First-principles data

NbBr adsorbed on Si-terminated NbSi2(10-12)
functional: rev-vdW-DF2
shortest bond from adsorbate Nb to surface Si: 2.55 Å
shortest bond from adsorbate Nb to surface Nb: 3.20 Å
Nb-Br bond length within the adsorbate: 2.46 Å